Computed values

| Formula | Symmetry | Case | Method | Remark | Result |
|---|---|---|---|---|---|
| D022 tantalum trialuminide | - | - | vdW-DF3-opt2 | - | density of states within about 0.2 eV of the Fermi level 0.169 states/eV per atom; mean Fermi velocity 3.227 10⁵ m/s |
| cubic Co1 Ru1 V6 | Pm-3 | - | DFT (PBEsol) | - | density of states within about 0.2 eV of the Fermi level 0.868 states/eV per atom; shear modulus (Hill average) 106.2 GPa; Young's modulus (Hill average) 276.9 GPa; elastic constant C11 423.8 GPa; elastic constant C12 141.0 GPa; elastic constant C44 87.59 GPa |
| tetragonal Cd1 Mn2 Si1 | P4/mmm | - | LDA+SOC | - | density of states within about 0.2 eV of the Fermi level 0.665 states/eV per atom; largest spin moment on one atom 2.099 μB; largest orbital moment on one atom, in size 0.034 μB |
| monoclinic Al3 Co2 Ni1 | C2/m | - | HSE06 hybrid DFT | - | density of states within about 0.2 eV of the Fermi level 0.220 states/eV per atom; shear modulus (Hill average) 99.17 GPa; Young's modulus (Hill average) 249.8 GPa; Poisson's ratio (Hill average) 0.260; longitudinal speed of sound in a polycrystal 7.091 km/s; transverse speed of sound in a polycrystal 4.040 km/s |
| rhombohedral Al1 Ca1 Ga1 Ir1 | R3m | - | HSE06 hybrid DFT | - | density of states within about 0.2 eV of the Fermi level 0.304 states/eV per atom; mean Fermi velocity 7.211 10⁵ m/s |
| tetragonal Al4 Ni5 Ta1 | P4/mmm | - | AM05 | - | density of states within about 0.2 eV of the Fermi level 0.549 states/eV per atom |
| orthorhombic Ni1 Pd1 V4 | Cmmm | +3% (001) biaxial strain | r²SCAN+rVV10 | - | density of states within about 0.2 eV of the Fermi level 1.066 states/eV per atom; energy relative to the unstrained cell 11.96 meV/atom; mean in-plane stress, positive in tension 5.125 GPa |
| cubic La4 O1 | Pm-3m | -1.6% (110) biaxial strain | r²SCAN+D4 | - | density of states within about 0.2 eV of the Fermi level 1.036 states/eV per atom; energy relative to the unstrained cell 4.549 meV/atom; mean in-plane stress, positive in tension -1.655 GPa |
| monoclinic Mo1 S4 V1 | P2/m | - | HSE06+D3(BJ) | - | density of states within about 0.2 eV of the Fermi level 0.400 states/eV per atom |
| hexagonal Pd4 V3 | P6/mmm | - | HISS | - | density of states within about 0.2 eV of the Fermi level 0.677 states/eV per atom |
| tetragonal Mo1 Ni6 Zn1 | P4/mmm | - | DFT (PBEsol) | doubtful: the average over energy may be far from the value at the Fermi level itself, and can even change the other way | density of states within about 0.2 eV of the Fermi level 0.403 states/eV per atom |
| L12 ScIr3 | Pm-3m | - | DFT-LDA | - | density of states within about 0.2 eV of the Fermi level 0.995 states/eV per atom; mean Fermi velocity 4.184 10⁵ m/s |
| orthorhombic Ba1 Cd1 In1 Pt2 | F222 | - | OFR2 | - | density of states within about 0.2 eV of the Fermi level 0.464 states/eV per atom |
| hexagonal ordered Sc2In0.5Al0.5 | P-6m2 | +3% shear, axes [0001] and [1-100] | r2SCAN meta-GGA | - | density of states within about 0.2 eV of the Fermi level 1.259 states/eV per atom; energy relative to the unstrained cell 3.085 meV/atom; shear stress 1.489 GPa |
| tetragonal Cu2 Ga1 Ge1 La1 | I4mm | fixed LaRh2GaGe cell | OFR2 | - | density of states within about 0.2 eV of the Fermi level 0.379 states/eV per atom |
| CuAl2-type Ta2Ni | - | - | MS-PBEl | - | density of states within about 0.2 eV of the Fermi level 0.962 states/eV per atom |
| YCuAu4 | R3m | - | HSE06 hybrid DFT | - | density of states within about 0.2 eV of the Fermi level 0.471 states/eV per atom |
| cubic Ru3 Si1 | Fm-3m | - | HSE06 hybrid DFT | - | density of states within about 0.2 eV of the Fermi level 0.389 states/eV per atom; spin polarisation near the Fermi level 76.19 %; largest spin moment on one atom 2.175 μB |
| VNiSb | F-43m | at 2.5 GPa | r²SCAN+rVV10 | - | density of states within about 0.2 eV of the Fermi level 0.755 states/eV per atom; mean Fermi velocity 1.284 10⁵ m/s; spin polarisation near the Fermi level 99.18 %; largest spin moment on one atom 1.956 μB |
| tetragonal Mg1 N1 Sc1 Zr2 | P4/mmm | - | DFT-LDA | - | density of states within about 0.2 eV of the Fermi level 0.479 states/eV per atom |
| trigonal C1 N1 Si2 Zr4 | P-3m1 | fixed Ti4Si2CN cell | HSE06 hybrid DFT | - | density of states within about 0.2 eV of the Fermi level 0.247 states/eV per atom |
| HfSnS2Te2 | P3m1 | - | r²SCAN+D3(BJ) | - | density of states within about 0.2 eV of the Fermi level 0.193 states/eV per atom |
| rhombohedral Cu3 Pt1 Ta2 | R-3m | - | HSE06 hybrid DFT | - | density of states within about 0.2 eV of the Fermi level 0.592 states/eV per atom |
| trigonal vanadium(IV) telluride (VTe2) | P-3m1 | - | rVV10 | - | density of states within about 0.2 eV of the Fermi level 0.880 states/eV per atom; mean Fermi velocity 1.872 10⁵ m/s; spin polarisation near the Fermi level 75.60 %; largest spin moment on one atom 1.386 μB |